Compound & Space group & System & Method & Remark & Swap energy ΔE_swap for two nearby atoms [eV] \\
\hline
CoMgGe & P4/nmm, #129 & Co/Mg site exchange, charge: 0 & r²SCAN & - & 2.39 \\
AuBa & Pnma, #62 & Au/Ba site exchange, charge: 0 & r²SCAN & - & 3.71 \\
CaFe2O4-type La2BaO4 & - & Ba/La site exchange, charge: 0 & r²SCAN & - & 1.07 \\
Ga4Ca3O9 & Cmm2, #35 & Ca/Ga site exchange, charge: 0 & r²SCAN & - & 2.20 \\
Ga5Ni6Mg & Cmmm, #65 & Ga/Mg site exchange, charge: 0 & r²SCAN & - & -0.01 \\
Bi2Se & P-3m1, #164 & Bi/Se site exchange, charge: 0 & r2SCAN+rVV10 & - & -0.23 \\
MgSeO3 & Pnma & O and Se on each other's sites, charge: 0 & r²SCAN & ends as another defect, in which an exchanged atom lies far from the site that it was given & 4.86 \\
Zr4HfN & C2/c, #15 & Hf/Zr site exchange, charge: 0 & r²SCAN & - & -0.04 \\